DFT results

RaGa₂Po₄ (I422); r²SCAN+rVV10; Ga 4s electron count per atom (filled states) 1.2; centroid of the occupied Ga 4s PDOS (E_VBM = 0) -6.18 eV; Ga 4p electron count per atom (filled states) 1.8; centroid of the occupied Ga 4p PDOS (E_VBM = 0) -4.31 eV; Po 6p electron count per atom (filled states) 4.5; centroid of the occupied Po 6p PDOS (E_VBM = 0) -1.87 eV
HfRh₄Zn₂Ga (P4/mmm); r²SCAN; Ga 4s electron count per atom (filled states) 1.2; gallium 4s band centre (filled states only, Fermi level at zero) -7.44 eV; Ga 4p electron count per atom (filled states) 2.4; gallium 4p band centre (filled states only, Fermi level at zero) -3.87 eV
VRh4CuGa2 (P4/mmm); r²SCAN; V 3d electron count per atom (filled states) 3.7; vanadium 3d band centre (filled states only, Fermi level at zero) -2.84 eV; Rh 4d electron count per atom (filled states) 8.4; rhodium 4d band centre (filled states only, Fermi level at zero) -3.06 eV; Cu 3d electron count per atom (filled states) 9.7; copper 3d band centre (filled states only, Fermi level at zero) -2.49 eV
MnTeSe₄ (C2/m); r²SCAN+rVV10; Mn 3d electron count per atom (filled states) 5.3; manganese 3d band centre (filled states only, Fermi level at zero) -3.53 eV; Te 5s electron count per atom (filled states) 1.9; tellurium 5s band centre (filled states only, Fermi level at zero) -11.84 eV; Te 5p electron count per atom (filled states) 3.2; Se 4p electron count per atom (filled states) 4.5
CaPtF₆ (R3̄); r²SCAN; Pt 5d electron count per atom (filled states) 7.3; centroid of the occupied Pt 5d PDOS (E_VBM = 0) -3.08 eV; F 2p electron count per atom (filled states) 5.6; centroid of the occupied F 2p PDOS (E_VBM = 0) -3.35 eV
ZnCoRhO₄ (Imma); r²SCAN+U; Zn 3d electron count per atom (filled states) 9.9; centroid of the occupied Zn 3d PDOS (E_VBM = 0) -6.07 eV; Co 3d electron count per atom (filled states) 7.2; centroid of the occupied Co 3d PDOS (E_VBM = 0) -3.15 eV; Rh 4d electron count per atom (filled states) 7.3; centroid of the occupied Rh 4d PDOS (E_VBM = 0) -2.35 eV
KV6O11 (P21); r²SCAN+U; K 3p electron count per atom (filled states) 6.0; centroid of the occupied K 3p PDOS (E_VBM = 0) -12.95 eV; V 3d electron count per atom (filled states) 3.0; centroid of the occupied V 3d PDOS (E_VBM = 0) -3.38 eV; O 2p electron count per atom (filled states) 4.9; centroid of the occupied O 2p PDOS (E_VBM = 0) -4.56 eV
TiCoRh₄Zn₂ (P4/mmm); r²SCAN; Zn 3d electron count per atom (filled states) 10; zinc 3d band centre (filled states only, Fermi level at zero) -7.06 eV
HfTi5In4 (P4/mmm); r²SCAN; In 5p electron count per atom (filled states) 2.5; indium 5p band centre (filled states only, Fermi level at zero) -3.25 eV
double perovskite Ba₂GdNbO₆ (I4/m); r²SCAN; Nb 4d electron count per atom (filled states) 2.6; centroid of the occupied Nb 4d PDOS (E_VBM = 0) -3.23 eV; O 2p electron count per atom (filled states) 5.0; centroid of the occupied O 2p PDOS (E_VBM = 0) -1.69 eV
C₃₀H₂₈N₂O₄S₄ (P1̄); r²SCAN+rVV10; C 2p electron count per atom (filled states) 2.7; centroid of the occupied C 2p PDOS (E_VBM = 0) -5.34 eV; H 1s electron count per atom (filled states) 0.7; centroid of the occupied H 1s PDOS (E_VBM = 0) -5.42 eV; O 2p electron count per atom (filled states) 4.6; centroid of the occupied O 2p PDOS (E_VBM = 0) -4.20 eV
Ba₂MgCu₃Sn₄ (P4̄m2); r²SCAN; Ba 5p electron count per atom (filled states) 6.0; barium 5p band centre (filled states only, Fermi level at zero) -13.40 eV; Cu 3d electron count per atom (filled states) 9.8; copper 3d band centre (filled states only, Fermi level at zero) -2.86 eV; Sn 5s electron count per atom (filled states) 1.6; tin 5s band centre (filled states only, Fermi level at zero) -7.10 eV
HfGa₃ (Pm3̄m); r²SCAN; Hf 5d electron count per atom (filled states) 3.3; hafnium 5d band centre (filled states only, Fermi level at zero) -3.28 eV; Ga 4s electron count per atom (filled states) 1.0; gallium 4s band centre (filled states only, Fermi level at zero) -6.94 eV; Ga 4p electron count per atom (filled states) 2.0; gallium 4p band centre (filled states only, Fermi level at zero) -4.51 eV
La₆Rh₄Pd (I4̄2m); r²SCAN; La 5d electron count per atom (filled states) 2.1; lanthanum 5d band centre (filled states only, Fermi level at zero) -2.11 eV; La 4f electron count per atom (filled states) 0.2; lanthanum 4f band centre (filled states only, Fermi level at zero) -2.00 eV; Rh 4d electron count per atom (filled states) 8.4; rhodium 4d band centre (filled states only, Fermi level at zero) -2.34 eV
Ba₂LaSbO₆ (Fm3̄m); r²SCAN; Sb 5s electron count per atom (filled states) 0.7; centroid of the occupied Sb 5s PDOS (E_VBM = 0) -6.79 eV; Sb 5p electron count per atom (filled states) 1.1; centroid of the occupied Sb 5p PDOS (E_VBM = 0) -3.68 eV; O 2p electron count per atom (filled states) 5.1; centroid of the occupied O 2p PDOS (E_VBM = 0) -1.51 eV
C₁₂H₁₁ClN₄O₂Pd (C2/m); r²SCAN+rVV10; Pd 4d electron count per atom (filled states) 8.7; centroid of the occupied Pd 4d PDOS (E_VBM = 0) -2.65 eV; C 2p electron count per atom (filled states) 2.5; centroid of the occupied C 2p PDOS (E_VBM = 0) -5.67 eV; O 2p electron count per atom (filled states) 4.4; centroid of the occupied O 2p PDOS (E_VBM = 0) -4.92 eV